- Ti-Cu-In compound TiCuIn [P63mc, hexagonal], in the unit cell of HfCuIn: mBEEF density of states within about 0.2 eV of the Fermi level 0.419 states/eV per atom
- LaAg2SnGe (lanthanum silver tin germanide) [I4mm, tetragonal]: HISS density of states within about 0.2 eV of the Fermi level 0.186 states/eV per atom